First-principles data

Crystal; Space group; Functional; ΔE_f [eV/atom]
orthorhombic La2OsRhSi4; Amm2; r2SCAN; -0.9
rhombohedral ordered Hg0.6Cd0.4Te; R-3m; PET-OMat-S (machine-learned potential); -0.1
Mg3Sn2S2Te3; R3m; LDA; -0.8
tetragonal TiW; P4_2/mmc; PBEsol; 0.0